{"formula": "Sr2CaPBi", "sg": "P4/mmm", "xc": "M06-SX", "theoretical band gap [eV]": 0.23}
{"formula": "orthorhombic Mo2WPt6Cu3", "sg": "#65", "xc": "HSE06 hybrid DFT", "theoretical band gap [eV]": 0.00}